Calculated properties

Q: What does DFT (r2SCAN) give for AsMg$_2$N$_3$ [Cmc2$_1$]?
A: The B$_0$ is 141 GPa.